DFT results

Within PET-OMAD-S (machine-learned potential), TaNb2Ge2 (P4/mbm, tetragonal) is found to have a single-crystal elastic constant C44 of 104.2 GPa, a largest normal-mode wavenumber at the simulation cell's Brillouin-zone center of 287.6 cm-1, a ν_H of 0.294, a longitudinal wave speed c_L in a polycrystal of 5.278 km s⁻¹, a transverse wave speed c_T in a polycrystalline solid of 2.851 km s⁻¹ and a Θ_D (elastic) of 373.8 K.
The neutral point defect V_In (10-fold site) in NiIn5 (I4/mcm, tetragonal) (periodic cell with 24 atoms) was studied in DFT-LDA (remark: doubtful), where its density of electronic states g(E) within roughly 0.4 eV on either side of the Fermi level equals 0.462 states/eV per atom.
Within r2SCAN meta-GGA, Mo2IrPt5 (Amm2, orthorhombic) is found to have a density of electronic states g(E) within roughly 0.4 eV on either side of the Fermi level of 0.845 states/eV per atom and an excess enthalpy over a mechanical mixture of P63/mmc MoIr3 and P63/mmc MoPt3 of 33.82 meV/atom.
Within GGA-PBEsol, Mn4Al3Zn (Im-3m, cubic) (remark: doubtful: the cell and its end members may not have kept one structure) is found to have an excess enthalpy over a mechanical mixture of Pm-3m MnAl and Pm-3m MnZn of 5.343 meV/atom.
Within r2SCAN meta-GGA, the (10-10) surface of ZrOsAs (P-62m) (11.3 Å film) is found to have a γ_surf of 2.10 J/m2.
Within HSE06 hybrid DFT, the neutral point defect S_Te (next to 2 Mo and 1 W) in a sheet of ordered W0.5Mo0.5STe (periodic cell with 36 atoms) is found to have a height difference Δz between the highest and lowest atoms of 3.478 Å, a mean radial shift ⟨Δr⟩ of the defect's first neighbours (negative if inward) of -0.020 Å and a largest displacement magnitude among host-lattice atoms of 0.113 Å.
Within DFT-LDA, the point defect Cd_Bi in Zr4Bi3 (I-43d, cubic) (1 out of 12) is found to have a density of electronic states g(E) within roughly 0.4 eV on either side of the Fermi level of 0.807 states/eV per atom.
Within SevenNet-0 (machine-learned potential), the (11-20) surface of Mo4C3 (R3m) (7.5 Å film) is found to have a γ_surf of 2.28 J/m2.
Within DFT-LDA, Mo substituting for Cu in Cu3N (Pm-3m) (1 in 24) (remark: doubtful: the moment doesn't fit the electron count, so bands are partly filled on this k-mesh) is found to have a total magnetization of the cell of 1.159 μ_B and a largest local magnetic moment (spin contribution) of 0.871 μ_B.
Within HSE06+D3, a sheet of BiNO4 (Aem2) (2 layers) is found to have a valence band maximum below the vacuum level of 9.34 eV.
Within GGA-PBEsol, a (101)-oriented film of Ca2ScPd3 (roughly 10 angstroms thick, using the ordered phase's crystallographic axes) is found to have a density of electronic states g(E) within roughly 0.2 eV on either side of the Fermi level of 0.611 states/eV per atom.
Within r2SCAN meta-GGA, the point defect Pt_Pd (site 2 of 3) in La2Pd4Al3Si (P-4m2, tetragonal) (1 out of 16) is found to have a density of electronic states g(E) within roughly 0.4 eV on either side of the Fermi level of 0.591 states/eV per atom.
Within r²SCAN+rVV10, a (010)-oriented BaYNO surface (Pca21, orthorhombic) (slab thickness = 8.4 Å) is found to have a valence band maximum below the vacuum level of 2.08 eV.
The point defect C_P in YCo2SiP (I4mm, tetragonal) (1 out of 5) was studied in GGA-PBEsol, where its a-axis lattice constant equals 3.756 Å, its lattice parameter c equals 9.461 Å, its average nearest-neighbor distance at the 5-coordinate dopant site equals 2.099 Å and its atomic volume change ΔΩ/Ω_0 equals -2.459 %.
Within HSE06 hybrid DFT, the neutral point defect V_W (site 1 of 3) in TaW5Mo6 (Immm, orthorhombic) (periodic cell with 24 atoms) is found to have a density of electronic states g(E) within roughly 0.4 eV on either side of the Fermi level of 0.473 states/eV per atom.
a (10-10)-oriented ZrTa2 surface (P63/mmc, hexagonal) (slab thickness = 4.8 Å) was studied in DFT-LDA, where its density of electronic states g(E) within roughly 0.2 eV on either side of the Fermi level equals 1.413 states/eV per atom.
Within HSE06 hybrid DFT, the neutral point defect V_S (site 4 of 8) in NbW2SnS8 (P3m1, trigonal) (vs. pure elements, 36 atoms/cell) (remark: doubtful: it includes the strain energy of another functional's geometry) is found to have a defect formation energy of 1.99 eV.
Within GGA-PBEsol, ZrPdAg (I4mm, tetragonal) is found to have a density of electronic states g(E) within roughly 0.2 eV on either side of the Fermi level of 0.475 states/eV per atom and a mean Fermi speed of 4.466 10⁵ m/s.
The neutral point defect V_Te (site 2 of 3) in a sheet of ordered Sb2Se0.5Te2.5 (periodic cell with 20 atoms) was studied in GGA-PBEsol (remark: doubtful), where its CBM depth below vacuum equals 4.39 eV.
a (10-10)-oriented Mg2HfPt3 surface (P-3m1, trigonal) (slab thickness = 11.8 Å) was studied in rev-vdW-DF2, where its density of electronic states g(E) within roughly 0.2 eV on either side of the Fermi level equals 0.496 states/eV per atom.
Zn2SeO3 (Pn-3m, cubic) was studied in mBEEF, where its average volume per atom equals 12.5 Å³ per atom.
Within N12, a (11-20)-oriented PdAuCuSn2 surface (P3m1, trigonal) (slab thickness = 8.8 Å) (remark: doubtful: it includes the strain energy of another functional's geometry) is found to have a γ_surf of 0.76 J/m2.
Within GGA-PBEsol, the point defect Ag_Pd in SrMgPdGe2 (I-4m2, tetragonal) (1 out of 5) is found to have a density of electronic states g(E) within roughly 0.4 eV on either side of the Fermi level of 0.317 states/eV per atom.
The (001) surface of Fe2Pt2Pd5 (C2/m) (7.8 Å film) was studied in GGA-PBEsol, where its density of electronic states g(E) within roughly 0.2 eV on either side of the Fermi level equals 0.954 states/eV per atom, its DOS spin polarization near E_F equals -29.63 % and its largest local magnetic moment (spin contribution) equals 3.345 μ_B.
The (001) surface of ScTiSi (P4/nmm) (7.2 Å film) was studied in r2SCAN meta-GGA, where its electron work function equals 3.08 eV.
The neutral point defect V_Ta (next to 4 Ru and 4 Ta) in Ta3Ru (Fm-3m, cubic) (periodic cell with 32 atoms) was studied in GGA-PBEsol, where its density of electronic states g(E) within roughly 0.4 eV on either side of the Fermi level equals 0.767 states/eV per atom.
a (110)-oriented PtNi2CuAl4 surface (P4mm, tetragonal) (slab thickness = 8.2 Å) was studied in r²SCAN+rVV10, where its density of electronic states g(E) within roughly 0.2 eV on either side of the Fermi level equals 0.436 states/eV per atom.
Within HSE06 hybrid DFT, a neutral Ti vacancy (site 2 of 2) in Ti3CrN4 (Pmmm) (32-atom cell, from the pure elements) (remark: doubtful: it includes the strain energy of another functional's geometry) is found to have a defect formation energy of 2.88 eV.
CaZr5N6 (C2/m, monoclinic) was studied in PET-MAD-S 1.6 (machine-learned potential) (remark: without LO-TO splitting), where its highest-frequency Γ mode without LO–TO splitting equals 532 cm-1.
The neutral point defect Y_i in Y3Pd12Bi (P4/mmm, tetragonal) (periodic cell with 32 atoms) was studied in HSE06 hybrid DFT, where its density of electronic states g(E) within roughly 0.4 eV on either side of the Fermi level equals 0.209 states/eV per atom.
Within r2SCAN meta-GGA, SrNi2F6 (P-31m, trigonal) is found to have an a-axis lattice constant of 5.233 Å and a lattice parameter c of 5.244 Å.
Within r2SCAN meta-GGA, the (001) surface of γ-MnO2 (C2/m) (19.6 Å film) (remark: not the ground state) is found to have a valence band maximum below the vacuum level of 7.33 eV.